Calculated properties

Q: What does rSCAN give for a lonsdaleite germanium(0001) slab (H-terminated 16.7 Å slab)?
A: The ionization potential (IP) is 4.44 eV.

Q: What does PBE give for a Sr₂ZrTiO₆(100) slab (I4/m) (5.6 Å thick film)?
A: The ionization potential (IP) is 5.36 eV.

Task: estimate the PW91 result for an anatase-type zirconium dioxide(110) slab (7.1 Å thick film).
Answer: ionization potential (IP) 5.96 eV

Q: What does PBEsol give for a (110)-cut slab of Na₂Se (sodium selenide) (thickness ≈ 10 Å, Li substituted for the outermost Na)?
A: The ionization potential (IP) is 5.27 eV.

Task: estimate the LDA result for a nanosheet of SnPtS₂Se₂ (Pm) (1L) (remark: doubtful).
Answer: ionization potential (IP) 6.02 eV

Task: estimate the LAK result for a PbSbS₂Br(100) slab (C2/m) (20.5 Å thick film).
Answer: ionization potential (IP) 5.24 eV

When SnO (P4/nmm) is measured, the ionisation energy is 4.65 eV (film, p-type, measured in air, photoelectron spectroscopy in air).
Q: What does PBEsol+D3 give for a nanosheet of alpha-stannous oxide (P4/nmm) (1L)?
A: The ionization potential (IP) is 5.27 eV.

Q: What does HSE06 give for neutral Ga on the Se site (Ga_Se) in a sheet of GaSe (gallium(II) selenide) (supercell of 32 atoms) (remark: doubtful)?
A: The ionization potential (IP) is 5.18 eV.

Q: What does HSE06 give for a PbSnSSe(112̄0) slab (R3m) (12.6 Å thick film)?
A: The ionization potential (IP) is 4.97 eV.

Q: What does HSE06@PBE give for a SrCaSi(010) slab (Pnma) (9.8 Å thick film)?
A: The ionization potential (IP) is 3.02 eV.

Task: estimate the PBEsol result for the (0001) surface of InCu3O2 (R-3m) (13.1 Å film).
Answer: ionization potential (IP) 4.45 eV

Q: What does PW91 give for a HgZnSSe(112̄0) slab (P3m1) (4.0 Å thick film)?
A: The ionization potential (IP) is 5.95 eV.